DFT (LDA) run on MgZnSSe [P3m1] finished: hole mass (harmonic mean over directions) = 0.417 m_e